Within LDA, the (001) Ag8Cr surface in I4/mmm (8.1 Å film) is found to have a largest atomic spin magnetic moment of 4.445 μB.
the (010) double perovskite YSr2SbO6 surface (11.7 Å film) was studied in SG4 (remark: doubtful: it includes the strain energy of another functional's geometry), where its surface energy equals 1.26 J/m².
Within PBEsol, TaHf3Sb4 in R3 is found to have a calculated energy band gap of 0.00 eV.
A nanosheet of PdTaTe2 in P21/c (1 layer) was studied in r2SCAN+D3(BJ), where its workfunction equals 4.45 eV.
A neutral Sr interstitial (Sr_i) in Ag8MgSr3 in Cm (36-atom cell, from the pure elements) was studied in HSE06 (remark: doubtful: it includes the strain energy of another functional's geometry), where its E_f equals 1.60 eV.
A Cd substitutional on Na (Cd_Na) (site 2 of 2) in ScLiNa2Cl6 in R3 (1 in 6) was studied in TASK, where its cell spin magnetic moment equals 1 μB and its largest atomic spin magnetic moment equals 0.413 μB.
Within HSE06, a Nb substitutional on Mg (Nb_Mg) in AlB2-type MgB2 in P6/mmm (1 in 8) (remark: doubtful: it includes the strain energy of another functional's geometry) is found to have an energy of substitution of -1.94 eV.
Within HSE06, Al4Ga3InP8 in R3m is found to have a calculated width of the largest electronic gap close to EF of 1.875 eV and a calculated energy separation between the highest filled and lowest empty states of 1.875 eV.
Within PBEsol, ZrLaSbO6 in P312 is found to have a heat of formation of -2.73 eV per atom.
Ni2Co4Ir in R3m was studied in MACE-MPA-0 (machine-learned potential), where its mean atomic volume equals 11.7 Å³/atom.
the (100) TiGeO4 surface in I-4m2 (5.6 Å film) was studied in rigid-ion Morse (force field), where its surface energy equals 1.57 J/m².
Hf4GePN2 in P-6m2 was studied in v2-sregTM, where its near-Fermi-level density of states (DOS, window half-width ≈ 0.2 eV) equals 0.263 states/eV per atom.
Cd5S3Te2 in R3m was studied in r2SCAN, where its calculated energy band gap equals 0.28 eV. In the lab, CdS0.6Te0.4 (alloy) shows an optical gap of 1.54 eV (film, direct allowed transition, Tauc plot).
The (100) surface of LaIrPtSi2 in P4/nmm (4.2 Å film) was studied in PET-OMAD-S (machine-learned potential), where its surface energy equals 1.51 J/m².
Within r2SCAN, MoTiGe2Si2 in F222 is found to have a lattice constant a of 4.754 Å, a lattice parameter b of 8.500 Å, a cell length c of 8.651 Å, a crystal density of 6.560 g/cm3, an average nearest-neighbour interatomic distance of 2.547 Å and an average nearest-neighbor distance around Mo (CN = 10) of 2.713 Å.
Within PBEsol, the (110) HgCu2GeSe2Te2 surface in Fmm2 (6.0 Å film) is found to have an E_vac − E_CBM of 4.57 eV.